Calculated properties

HSE06 hybrid DFT predicts that the Ca-F pair (Ca(Al)–F(O)) in corundum (aluminium oxide) (charge +2, spin 1, about C1 symmetry, nucleus: O with 4 Al at 1.88 to 2.13 Å and 1 O at 2.14 Å, 7.11 Å from the atom with the most spin) has an isotropic ¹⁷O hyperfine coupling a of -28.6 MHz, an axial ¹⁷O hyperfine coupling b (A∥ = a + 2b) of -39.6 MHz, a quadrupole coupling eQVzz/h of ¹⁷O of -8.40 MHz, a field-gradient asymmetry η of 0.41, a net spin on the atom (in its Voronoi cell) of 0.481 electrons and a net s spin on the atom (in its PAW sphere) of 0.010 electrons.
GGA-PBEsol gives polar orthorhombic (Pca21) Hf0.5Zr0.5O2 with Al on 6.25% of the cation sites and Cl on 3.12% of the anion sites (zero stress, single Hf15Zr15Al2O62Cl2 SQS, single domain, axis 1 ∥ long axis, axis 3 ∥ P (fluorite reference)) (remark: not checked against measurements; uncertain, as one strain is very soft) a piezoelectric constant d33 of -2.8 pm/V, a piezoelectric constant d31 of -7.4 pm/V, a piezoelectric constant d32 of -2.6 pm/V, a piezoelectric constant d15 of -7.5 pm/V and a piezoelectric constant d24 of 6.2 pm/V.
r2SCAN meta-GGA gives a Zn atom (bonded to 4 O; 3.83 Å from the defect) at interstitial H (charge +1; as a hydroxyl; nearest metals Zn at 2.3 Å, Zn at 2.4 Å, Zn at 2.5 Å, Zn at 2.6 Å and Zn at 3.1 Å) in amorphous In-Zn-O with In:Zn = 1:5 (remark: not checked against measurements; a learned potential made the glass; without the cell's charged background, about 0.2 eV higher per unit of positive charge; with the core hole its sign may differ) an initial-state Zn 1s binding-energy shift (relative to its element's mean in the defect-free film) of 0.26 eV and an initial-state Zn 1s binding-energy shift (relative to the same atom without the defect) of -0.01 eV.
r2SCAN meta-GGA predicts that a single Ir impurity atom in amorphous BN with sp² bonding (charge state q = +1, lowest-energy site per supercell, averaged over supercells) (remark: this method missed its lab check; the glass is a bond-switching model; the guest binds to a flaw of the glass in some cells) has a distance from Ir to its nearest atom of 1.98 Å.
r2SCAN+rVV10 predicts that the band of the antisymmetric C-H stretch of CH3 bonded to N (the lower in wavenumber of 2 such; one mode per cell) at the reacting site after the step SiMe3(NMe2) → SiMe3* + NMe2* on bare InP(110) (1.5 nm² cell) (remark: not checked against measurements; the product may have lower forms) has an infrared intensity (per cell, field normal to the surface) of 60 km/mol.
r2SCAN meta-GGA gives C on O's site next to La on Hf's site in monoclinic HfO2 in P21/c (charge -1, at a 4-fold site of O, C1 symmetry) a bond length C-O (at the defect) of 1.572 Å and a net spin moment of 0 μB.
HSE06 ΔSCF on r2SCAN+rVV10 geometries gives a C atom (in C3H9Si; bonded to 3 H and Si; one of 2 alike) of reacted SiMe3Cl (split into C3H9Si (on O and Y) and Cl (on Y)) on bare bixbyite Y2O3(111) (coverage 0.52 per nm²) (remark: its lab check passed, but had no case like this; other products may be lower) a core-level C 1s binding energy (from the vacuum level of the adsorbate-free surface, calibrated to one measured line) of 288.93 eV.
LDA on r2SCAN+rVV10 geometries gives a free-standing (112) slab of tetragonal (P42/nmc) Hf0.5Zr0.5O2 with 8 cation layers (Miller indices referred to a 3.6 × 3.6 × 5.2 Å cell, alternating Hf and Zr planes, 1 HCl adsorbed per 37 Å² cell on each surface) (remark: not checked against measurements; it may have no barrier to the lower form; rough, as the bare film leaves this phase; only metastable) an energy change from the bare film (per HCl taken up, negative if favorable) of -2.137 eV.
r2SCAN ΔSCF on r2SCAN+rVV10 geometries predicts that a Mo atom (in ClMoO2; bonded to 2 O and Cl, and to N and Ta of the surface) of the adsorbed product of the step MoO2Cl2 → MoO2Cl* + Cl* on clean, distorted cubic TaN(100) surface (areal coverage of 0.65 per square nanometer) (remark: not checked against measurements; the thin slab distorts; the surface is metastable, as it has a lower form; the program warned about the relaxation's electronic state; the slab is probably too thin, so it may be 0.4 eV off; the product may have lower forms; less sure for a transition metal in a compound) has a core-level Mo 3d5/2 binding-energy shift (relative to Mo bonded to 2 O and 2 Cl in gaseous MoO2Cl2, after adding the adsorbate-free surface's work function) of -7.77 eV, an initial-state part of the Mo 3d5/2 shift (relative to Mo bonded to 2 O and 2 Cl in gaseous MoO2Cl2, after adding the adsorbate-free surface's work function) of -3.72 eV and a final-state (screening) part of the Mo 3d5/2 shift (relative to Mo bonded to 2 O and 2 Cl in gaseous MoO2Cl2, after adding the adsorbate-free surface's work function) of -4.05 eV.
RPBE//r2SCAN+rVV10 gives the reaction O-H* + InMe3 → O-InMe2* + CH4 (first ligand exchange) on α-quartz SiO2(0001) hydroxylated with 9.7 geminal silanols per square nanometre (slab model with a 1.44 nm² lateral cell) (remark: not checked against measurements) an adsorption energy before reaction (negative if bound) of 0.35 eV, a reaction energy (from the separated reactants to the separated products) of -1.15 eV, a reaction energy (from the separated reactants to the adsorbed products, before desorption) of -1.04 eV and a desorption energy of the gaseous product of -0.10 eV.
r2SCAN+rVV10 predicts that the etch step *Zn + *OH + HF(g) → *Zn-F + H2O(g) (HF turning OH into H2O, with its F going to Zn) on amorphous InGaZnO4 with 6.9 OH per nm² (1.16 nm² cell) (remark: one patch of a glass that a learned potential made; the surface is metastable, as it has a lower form) has a length of the new Zn-F bond in the product of 1.94 Å.
r2SCAN meta-GGA gives the Ge-C pair (Ge(Si)–C(i)) in silicon (Si) (spin magnetic moments of 1 and 0 μB in charge states +1 and 0, respectively) (remark: this method missed its lab check) a transition level above valence band (+1/0) of 0.13 eV and a transition level below conduction band (+1/0) of 0.65 eV.
rev-vdW-DF2//r2SCAN+rVV10 gives the reaction Sn* + F* + CH3COOH(g) → Sn(CH3COO)* + HF(g) at a top Sn atom (originally bonded to 6 F) on SnF4(001) (1.65 nm² cell) (remark: not checked against measurements) a reaction energy of the ligand's uptake of -0.33 eV.
PBEsol on HSE06 geometries gives a Pb atom occupying a Si lattice site (Pb(Si)) in beta-silicon nitride (charge -1, spin 1/2, about Cs symmetry, nucleus: Si with 4 N at 1.70 to 1.73 Å, 5.89 Å from the atom with the most spin, mean of 2 alike) (remark: this charge is never the stable one) a net spin on the atom (in its Voronoi cell) of 0.003 electrons.
optB88-vdW//rev-vdW-DF2 predicts that SiF4 adsorbed on Si-terminated Mo5Si3(110) (remark: the same calculation in rev-vdW-DF2 missed its lab check on binding energies) has a harmonic free energy of adsorption at 10 Pa (200 °C) of 0.77 eV, a harmonic free energy of adsorption at 10 Pa (300 °C) of 0.98 eV and a harmonic free energy of adsorption at 10 Pa (400 °C) of 1.18 eV.
r2SCAN meta-GGA predicts that an O atom (bonded to 2 In and 1 Ga; 2.56 Å from the defect) at an O vacancy with one H 4.4 Å away (charge +1; as H on metal; the missing O was bonded to 1 In and 2 Ga; the metals nearest to the vacant site are Ga at 2.1 Å, Ga at 2.5 Å, In at 2.7 Å, In at 3.1 Å and Ga at 3.2 Å) in amorphous In-Ga-O with In:Ga = 2:1 (remark: such values missed their lab check; a learned potential made the glass) has a quadrupole coupling C_Q of ¹⁷O of 4.80 MHz and a field-gradient asymmetry η of 0.72.
r2SCAN meta-GGA gives Rh (fcc) sigma-3 (111)[1-10] symmetric tilt grain boundary containing Mo (A = 0.75 nm² per solute) (remark: this method missed its lab check) a segregation energy from a substitutional site in bulk Rh (negative if bound) (most stable site) of -0.06 eV.
transition-state theory with Eckart tunneling on PBE0-D3(BJ)//ωB97X-D3(BJ) gives the gas-phase ligand exchange SiH2I2 + SiH2I2 → SiHI3 + SiH3I (remark: not checked against measurements) a log10 of the rate constant in cm³ molecule⁻¹ s⁻¹ (100 °C, high-pressure limit) of -35.9, a log10 of the rate constant in cm³ molecule⁻¹ s⁻¹ (200 °C, high-pressure limit) of -31.5, a log10 of the rate constant in cm³ molecule⁻¹ s⁻¹ (300 °C, high-pressure limit) of -28.7 and a log10 of the rate constant in cm³ molecule⁻¹ s⁻¹ (400 °C, high-pressure limit) of -26.6.
RPBE on rescaled r2SCAN geometries gives decohesion at a (100) layer of selenium atoms substituting for copper in cubic copper (Cu) in Fm-3m (3.92 Se atoms/nm² (1 per 4 primitive surface cells), charge-neutral supercell, cleaved between atomic layers 1.79 Å apart) (remark: the same calculation in r2SCAN missed its lab check) a change in the relaxed work of separation per Se atom (its segregation energy from the crystal to the new surface, negative if it embrittles) of -1.47 eV and a relative change in the relaxed work of separation (from the pure crystal's) of -35.1 %.
RPBE//rev-vdW-DF2 predicts that surface-bound CH3NC(CH3)NCH on aluminum-terminated NiAl(100) (remark: the same calculation in rev-vdW-DF2 missed its lab check) has a formation energy (against CH4(g), NH3(g) and H2(g)) of 4.72 eV.
r2SCAN meta-GGA gives the substitutionally Th-doped Σ5 (310)[001] symmetric tilt GB in fcc Ir (1 Th/(0.23 nm² GB), tension ⊥ GB, T = 0 K, fixed lateral cell, 44-site bicrystal, min. width 3.9 Å, GB–GB distance 14 Å, ε vs. clean bicrystal length, tension > 0) a normal stress (at 18% strain) of 21.3 GPa.
r2SCAN with HSE06 band edges + a polaron self-interaction correction gives Ca on Al's site in MgAl2O4 spinel in Fd-3m (remark: the host's gap may be too narrow; this method missed its lab check) a transition level above valence band (0/-1) of 1.69 eV and a transition level below conduction band (0/-1) of 5.50 eV.
rev-vdW-DF2 gives the reaction CH3Br* → CH3* + Br* on Si-terminated HfSi(210) (axes b < c < a) (remark: not checked against measurements) a reaction energy (each species adsorbed separately) of -1.23 eV.
LAK on r2SCAN geometries predicts that As-substituted ZnO (P63mc, Zn-site dopant fraction 2.78%, dopant concentration 1.2×10²¹ cm⁻³) (neutral dopants in periodic images, cell of undoped host at r2SCAN, Cs, no SOC) (remark: not checked against measurements; another form is close in energy, and other methods may prefer it) has a shift on doping of the lowest level into which the conduction band edge splits of -1.296 eV, a spectral weight of the lowest level into which the conduction band edge splits of 15 %, a shift on doping of the second-lowest level into which the conduction band edge splits of 0.260 eV and a spectral weight of the second-lowest level into which the conduction band edge splits of 79 %.